DFT results

(101)-oriented α-cristobalite SiO$_2$ with a single-silanol surface concentration of 4.9 × 10¹⁴ cm⁻², Si atom (bonded to 2 F, and to O of the surface) of intact adsorbed SiF2, adsorbate coverage of 0.61 per nm² | PBEsol ΔSCF on r2SCAN+rVV10 geometries (remark: not checked against measurements; at best metastable, as a reacted form is lower) | Si 2p3/2 binding energy shift relative to Si bonded to 2 F in gas-phase SiF$_2$: -1.80 eV